DFT results

At the DFT-r2SCAN level, O-deficient site (V_O) with 2 H added, close to the a-Al2O3/a-InGa3Zn2O8 interface (in the amorphous InGa3Zn2O8, 2.6 Å away from interface 1) (remark: one site in one model; includes a wider rearrangement of the stack; a lower structure may be missing; the passivant doesn't stay bonded at the defect; an unsure charge correction; its depth differs with its charge; not checked against measurements) shows a binding energy relative to 2 separated H interstitials 5.5 Å deep in amorphous InGa3Zn2O8 (positive for binding), with the Fermi level at the a-InGa3Zn2O8 VBM of -0.61 eV and a binding energy relative to 2 separated H interstitials 5.5 Å deep in amorphous InGa3Zn2O8 (positive for binding), with the Fermi level at the a-InGa3Zn2O8 midgap of -0.61 eV.